Compound & Symmetry & System & Functional & Result \\
\hline
Mo2Si & P-31m & - & vdW-DF3-opt1 & DOS within ~0.2 eV of E$_{F}$ 0.456 states/eV per atom \\
Gd2B3C2 & Cmmm & +1.5% uniaxial strain along [001] & DFT (PBEsol) & DOS within ~0.2 eV of E$_{F}$ 0.327 states/eV per atom; spin polarization P close to the Fermi level -7.00 %; maximum spin magnetic moment on a single atom 6.935 μB; E$_{strained}$ − E$_{unstrained}$ 1.662 meV per atom; tension-positive uniaxial stress 3.063 GPa \\
PtB & Cmcm & - & DFT (r2SCAN) & DOS within ~0.2 eV of E$_{F}$ 0.335 states/eV per atom; ⟨v$_{F}$⟩ 5.911 10⁵ m/s \\
Hf5Mn4Cu & P4/mmm & +2.4% uniaxial strain along [110] & WC & DOS within ~0.2 eV of E$_{F}$ 1.046 states/eV per atom; spin polarization P close to the Fermi level -33.09 %; maximum spin magnetic moment on a single atom 0.833 μB \\
CaMgCo$_{4}$ & F$\bar{4}$3m & uniaxially strained by -0.75% along [001] & r2SCAN+rVV10 & DOS within ~0.2 eV of E$_{F}$ 0.768 states/eV per atom; spin polarization P close to the Fermi level -71.98 %; maximum spin magnetic moment on a single atom 1.707 μB \\
Mg6SnSiO2 & P4/mmm & - & LAK & DOS within ~0.2 eV of E$_{F}$ 0.061 states/eV per atom \\
Au$_{3}$Mg & I4/mmm & uniaxially strained by +1% along [001] & AM05 & DOS within ~0.2 eV of E$_{F}$ 0.301 states/eV per atom; ⟨v$_{F}$⟩ 11.32 10⁵ m/s \\
Cu2Ge & P4/nmm & - & r2SCAN+rVV10 & DOS within ~0.2 eV of E$_{F}$ 0.330 states/eV per atom \\